Simulation summary

crystal	space group	case	functional	remark	result
the reaction CHCH(CH)O* → CHCHO* + CH* on Rh(100)	-	-	harmonic transition-state theory on rev-vdW-DF2	this method missed its lab check on barriers	log10(k_1/s⁻¹), forward step, T = 200 °C 9.0; log10(k_1/s⁻¹), forward step, T = 300 °C 9.8; log10(k_1/s⁻¹), forward step, T = 400 °C 10.4; log10 of the reverse rate coefficient in s⁻¹ per surface site at 300 °C, for unit coverages of the reacting species -5.0
a 6-atom Re cluster on bare TiC(100)	-	lowest flat-lying form	r²SCAN+rVV10	-	minimum Re–Re distance within the cluster 2.37 angstrom; distance to the nearest surface C atom 1.91 angstrom; total Bader charge of the cluster 0.55 e; cluster net spin magnetic moment from Hirshfeld analysis 1.4 μ_B; adhesion energy relative to the free cluster frozen in its supported geometry (positive = bound) 18.46 eV
Sc at the Σ5 (001) twist GB in bcc Mo	-	area per solute atom of 0.99 nm²	r2SCAN	only its sign was checked against measurements	Rice-Wang embrittlement energy per solute atom, signed negative for embrittlers and positive for cohesion enhancers, solute not redistributed after cleavage -1.01 eV; ΔW_sep (solute at its as-cleaved surface site) -0.16 J m⁻²
non-crystalline In–Ga–Zn oxide with [In]:[Ga]:[Zn] = 4:1:1	-	O atom (bonded to 2 In and 1 Zn; 3.99 Å from the defect) at an O vacancy (charge +2; the missing O was bonded to 4 In; nearest metals In at 2.2 Å, In at 2.5 Å, In at 2.5 Å, In at 2.6 Å and In at 3.1 Å)	r2SCAN	such values missed their lab check; a learned potential made the glass	nuclear quadrupole coupling constant C_Q of ¹⁷O 5.77 MHz; η (EFG) 0.40
zinc-blende AlAs	F-43m	Be on Al's site next to O on As's site, charge 0, atom: O with 3 Al at 1.92 Å, part of the defect	HSE06 ΔSCF on r²SCAN geometries	such values missed their lab check; one k-point can split like atoms by about 0.3 eV	O 1s core-level shift with respect to O_As in the +1 charge state -0.28 eV
pristine α-Al2O3(0001)	-	C atom (bonded to 3 H and O; one of 4 alike) of intact adsorbed Ti(OMe)4, at a coverage of 0.73/nm²	r²SCAN+rVV10	-	carbon–hydrogen bond length 1.09 angstrom; carbon–oxygen bond length 1.43 angstrom; vertical offset Δz from the highest non-H atom of the pre-adsorption surface 2.9 angstrom
low quartz (silicon(IV) oxide)	-	Ga-N pair (GaSi–NO), minimum-energy configuration at every charge state	DD-r²SCAN	its two charges lie on unlike sites or axes; not checked against measurements	(0/+) level relative to the valence band maximum 3.09 eV
non-crystalline In–Ga–Zn oxide with [In]:[Ga]:[Zn] = 10:1:1	-	O atom (bonded to 4 In; 3.31 Å from the defect) at interstitial H (charge -1; as a hydroxyl; nearest metals In at 2.4 Å, In at 2.5 Å, In at 2.7 Å, In at 2.9 Å and Ga at 3.2 Å)	LAK on r²SCAN geometries	such values missed their lab check; a learned potential made the glass; it may ionize in a larger cell; metals trap two of the electrons, and in HSE06 such forms are almost never as stable as charge +1; includes a lasting rearrangement of the glass	nuclear quadrupole coupling constant C_Q of ¹⁷O 3.76 MHz